Computed values

When rhombohedral Hf4TeSe3H4I4 in R3m, no. 160 is calculated with SCAN+rVV10 (remark: doubtful: it includes the strain energy of another functional's geometry), the mixing energy relative to HfTeHI and HfSeHI in the R3m structure is 3.146 meV atom⁻¹.
When monoclinic Hf2TeSeH2I2 in Pm, no. 6 is calculated with DFT-LDA (remark: doubtful: it includes the strain energy of another functional's geometry), the mixing energy relative to HfTeHI and HfSeHI in the R3m structure is 2.943 meV atom⁻¹.